Simulation summary

## tetragonal-phase (P4mm) BaTiO₃ (001) capacitor with a SrO-ended SrRuO₃(001) lower electrode and a Pd(001) upper electrode, shorted, 17 cation planes thick, ending in TiO2, cubic perovskite SrRuO3 and fcc Pd strained to fit the film, abrupt single-domain model, polarized away from the top interface, reached by spontaneous reversal from the opposite polarity
r²SCAN+rVV10 results
remark: not checked against measurements
out-of-plane lattice strain in the center of the film relative to bulk under the same in-plane strain: -0.4 %
mean bulk cation–anion polar displacement along the out-of-plane direction: 0.14 Å